First-principles data

DD-PBE0 on HSE06 geometries run on wurtzite AlN [P63mc], Li on Al's site next to a vacancy of N, charge -2, spin 1/2, about Cs symmetry, nucleus: Al with 3 N at 1.90 to 1.92 Å, with the most spin (remark: the isotropic part lacks core polarization) finished: isotropic ²⁷Al hyperfine coupling a = 462 MHz, axial ²⁷Al hyperfine coupling b (A∥ = a + 2b) = 24.9 MHz